According to r²SCAN, CuPt7Ge2 (I4/mmm) has a Pt 5d partial density of states at the Fermi level per eV per Pt atom of 0.56, a Cu 3d partial density of states at the Fermi level per eV per Cu atom of 0.22, a Ge 4s partial density of states at the Fermi level per eV per Ge atom of 0.066 and a Ge 4p partial density of states at the Fermi level per eV per Ge atom of 0.25.
At the r²SCAN level, Ni2RhTe4 (Imma) shows a Ni 3d partial density of states at the Fermi level per eV per Ni atom of 0.60, a Rh 4d partial density of states at the Fermi level per eV per Rh atom of 0.32, a Te 5s partial density of states at the Fermi level per eV per Te atom of 0.023 and a Te 5p partial density of states at the Fermi level per eV per Te atom of 0.46.
According to r2SCAN+rVV10, Bi2SnIn (Fm-3m) has an In 5s partial density of states at the Fermi level per eV per In atom of 0.16, an In 5p partial density of states at the Fermi level per eV per In atom of 0.38, a Sn 5s partial density of states at the Fermi level per eV per Sn atom of 0.073, a Sn 5p partial density of states at the Fermi level per eV per Sn atom of 0.46, a Bi 6s partial density of states at the Fermi level per eV per Bi atom of 0.029 and a Bi 6p partial density of states at the Fermi level per eV per Bi atom of 0.67.
According to r²SCAN, MgAu2Al (P4/mmm) has an Au 5d partial density of states at the Fermi level per eV per Au atom of 0.058 and an Al 3p partial density of states at the Fermi level per eV per Al atom of 0.30.
At the r²SCAN level, AlFe8Y3 (R3m) shows an Y 4d partial density of states at the Fermi level per eV per Y atom of 0.44, a Fe 3d partial density of states at the Fermi level per eV per Fe atom of 0.59 and an Al 3p partial density of states at the Fermi level per eV per Al atom of 0.38.
At the r²SCAN level, Ga4LaBa (Immm) shows a Ba 5d partial density of states at the Fermi level per eV per Ba atom of 0.56, a La 5d partial density of states at the Fermi level per eV per La atom of 0.75, a La 4f partial density of states at the Fermi level per eV per La atom of 0.069, a Ga 4s partial density of states at the Fermi level per eV per Ga atom of 0.010 and a Ga 4p partial density of states at the Fermi level per eV per Ga atom of 0.39.
At the r2SCAN+rVV10 level, SnY6Si2Te3 (C2/m) shows an Y 4d partial density of states at the Fermi level per eV per Y atom of 0.17, a Sn 5s partial density of states at the Fermi level per eV per Sn atom of 0.00, a Sn 5p partial density of states at the Fermi level per eV per Sn atom of 0.24, a Si 3p partial density of states at the Fermi level per eV per Si atom of 0.11, a Te 5s partial density of states at the Fermi level per eV per Te atom of 0.001 and a Te 5p partial density of states at the Fermi level per eV per Te atom of 0.054.
According to r²SCAN, PtMgY (Pnma) has an Y 4d partial density of states at the Fermi level per eV per Y atom of 0.74 and a Pt 5d partial density of states at the Fermi level per eV per Pt atom of 0.13.
According to r²SCAN, AlNa2K3F9 (P-3m1) has an Al 3p partial density of states at the Fermi level per eV per Al atom of 0.00 and a F 2p partial density of states at the Fermi level per eV per F atom of 0.40.
At the r²SCAN level, TaCoNi6 (P4/mmm) shows a Ta 5d partial density of states at the Fermi level per eV per Ta atom of 0.20, a Co 3d partial density of states at the Fermi level per eV per Co atom of 1.49 and a Ni 3d partial density of states at the Fermi level per eV per Ni atom of 0.65.
At the r²SCAN level, AlCo3Y2 (P63/mmc) shows an Y 4d partial density of states at the Fermi level per eV per Y atom of 0.43, a Co 3d partial density of states at the Fermi level per eV per Co atom of 0.67 and an Al 3p partial density of states at the Fermi level per eV per Al atom of 0.44.
According to r2SCAN+rVV10, GeTaTe6 (C2/m) has a Ge 4s partial density of states at the Fermi level per eV per Ge atom of 0.093, a Ge 4p partial density of states at the Fermi level per eV per Ge atom of 0.12, a Ta 5d partial density of states at the Fermi level per eV per Ta atom of 0.57, a Te 5s partial density of states at the Fermi level per eV per Te atom of 0.014 and a Te 5p partial density of states at the Fermi level per eV per Te atom of 0.39.
At the r²SCAN level, CrMoZr (Imma) shows a Zr 4d partial density of states at the Fermi level per eV per Zr atom of 0.55, a Mo 4d partial density of states at the Fermi level per eV per Mo atom of 0.35 and a Cr 3d partial density of states at the Fermi level per eV per Cr atom of 0.52.
At the r²SCAN level, InMg2SrSi (I4mm) shows a Sr 4d partial density of states at the Fermi level per eV per Sr atom of 0.27, an In 5s partial density of states at the Fermi level per eV per In atom of 0.024, an In 5p partial density of states at the Fermi level per eV per In atom of 0.54 and a Si 3p partial density of states at the Fermi level per eV per Si atom of 0.14.
According to r²SCAN, AuAg6Pt (P4/mmm) has a Pt 5d partial density of states at the Fermi level per eV per Pt atom of 0.21, an Ag 4d partial density of states at the Fermi level per eV per Ag atom of 0.037 and an Au 5d partial density of states at the Fermi level per eV per Au atom of 0.043.
At the r²SCAN level, GaNi3Mn (C2/c) shows a Mn 3d partial density of states at the Fermi level per eV per Mn atom of 0.37, a Ni 3d partial density of states at the Fermi level per eV per Ni atom of 0.55, a Ga 4s partial density of states at the Fermi level per eV per Ga atom of 0.046 and a Ga 4p partial density of states at the Fermi level per eV per Ga atom of 0.27.
According to r²SCAN, InCu4Dy (F-43m) has a Dy 5d partial density of states at the Fermi level per eV per Dy atom of 0.070, a Cu 3d partial density of states at the Fermi level per eV per Cu atom of 0.013, an In 5s partial density of states at the Fermi level per eV per In atom of 0.00 and an In 5p partial density of states at the Fermi level per eV per In atom of 0.098.
According to r²SCAN, ZrY5 (Cmmm) has an Y 4d partial density of states at the Fermi level per eV per Y atom of 0.71 and a Zr 4d partial density of states at the Fermi level per eV per Zr atom of 1.04.
At the r²SCAN level, ScAl2Ge2 (P-3m1) shows a Sc 3d partial density of states at the Fermi level per eV per Sc atom of 0.99, an Al 3p partial density of states at the Fermi level per eV per Al atom of 0.13, a Ge 4s partial density of states at the Fermi level per eV per Ge atom of 0.033 and a Ge 4p partial density of states at the Fermi level per eV per Ge atom of 0.085.
According to r²SCAN, AgRuCa4 (C2/c) has a Ca 3d partial density of states at the Fermi level per eV per Ca atom of 0.36, a Ru 4d partial density of states at the Fermi level per eV per Ru atom of 0.65 and an Ag 4d partial density of states at the Fermi level per eV per Ag atom of 0.019.
At the r²SCAN level, Ni4SrGeP2 (P4/mmm) shows a Sr 4d partial density of states at the Fermi level per eV per Sr atom of 0.22, a Ni 3d partial density of states at the Fermi level per eV per Ni atom of 0.80, a Ge 4s partial density of states at the Fermi level per eV per Ge atom of 0.068, a Ge 4p partial density of states at the Fermi level per eV per Ge atom of 0.35 and a P 3p partial density of states at the Fermi level per eV per P atom of 0.52.
According to r²SCAN, La3Ir7Ga2 (R-3m) has a La 5d partial density of states at the Fermi level per eV per La atom of 0.55, a La 4f partial density of states at the Fermi level per eV per La atom of 0.065, an Ir 5d partial density of states at the Fermi level per eV per Ir atom of 0.54, a Ga 4s partial density of states at the Fermi level per eV per Ga atom of 0.056 and a Ga 4p partial density of states at the Fermi level per eV per Ga atom of 0.24.
According to r²SCAN, HfLa3N4 (Pmn21) has a La 5d partial density of states at the Fermi level per eV per La atom of 0.31, a La 4f partial density of states at the Fermi level per eV per La atom of 0.063, a Hf 5d partial density of states at the Fermi level per eV per Hf atom of 0.11 and a N 2p partial density of states at the Fermi level per eV per N atom of 0.037.
According to r²SCAN, GaNi14P (P4/mmm) has a Ni 3d partial density of states at the Fermi level per eV per Ni atom of 1.24, a Ga 4s partial density of states at the Fermi level per eV per Ga atom of 0.074, a Ga 4p partial density of states at the Fermi level per eV per Ga atom of 0.19 and a P 3p partial density of states at the Fermi level per eV per P atom of 0.27.
According to r²SCAN, AgCu2Pd (Fm-3m) has a Pd 4d partial density of states at the Fermi level per eV per Pd atom of 0.24, a Cu 3d partial density of states at the Fermi level per eV per Cu atom of 0.086 and an Ag 4d partial density of states at the Fermi level per eV per Ag atom of 0.055.
According to r²SCAN, CuNi (I41/amd) has a Ni 3d partial density of states at the Fermi level per eV per Ni atom of 1.70 and a Cu 3d partial density of states at the Fermi level per eV per Cu atom of 0.23.
According to r²SCAN, Hf2InN (P63/mmc) has a Hf 5d partial density of states at the Fermi level per eV per Hf atom of 0.57, an In 5s partial density of states at the Fermi level per eV per In atom of 0.012, an In 5p partial density of states at the Fermi level per eV per In atom of 0.16 and a N 2p partial density of states at the Fermi level per eV per N atom of 0.056.
At the r²SCAN level, Y8P3NS4 (R-3m) shows an Y 4d partial density of states at the Fermi level per eV per Y atom of 0.45, a P 3p partial density of states at the Fermi level per eV per P atom of 0.065, a N 2p partial density of states at the Fermi level per eV per N atom of 0.049 and a S 3p partial density of states at the Fermi level per eV per S atom of 0.063.
At the r²SCAN level, La3TeO7 (Cmcm) shows a La 5d partial density of states at the Fermi level per eV per La atom of 0.029, a La 4f partial density of states at the Fermi level per eV per La atom of 0.015, a Te 5s partial density of states at the Fermi level per eV per Te atom of 0.32, a Te 5p partial density of states at the Fermi level per eV per Te atom of 0.039 and an O 2p partial density of states at the Fermi level per eV per O atom of 0.088.
At the r2SCAN+rVV10 level, RhLa3Se2 (I4/mmm) shows a La 5d partial density of states at the Fermi level per eV per La atom of 0.95, a La 4f partial density of states at the Fermi level per eV per La atom of 0.12, a Rh 4d partial density of states at the Fermi level per eV per Rh atom of 0.26 and a Se 4p partial density of states at the Fermi level per eV per Se atom of 0.052.
According to r²SCAN, Au2NiSc (I-4m2) has a Sc 3d partial density of states at the Fermi level per eV per Sc atom of 0.43, a Ni 3d partial density of states at the Fermi level per eV per Ni atom of 0.28 and an Au 5d partial density of states at the Fermi level per eV per Au atom of 0.045.
At the r²SCAN level, GaMg4Si3 (Pmm2) shows a Ga 4s partial density of states at the Fermi level per eV per Ga atom of 0.088, a Ga 4p partial density of states at the Fermi level per eV per Ga atom of 0.32 and a Si 3p partial density of states at the Fermi level per eV per Si atom of 0.33.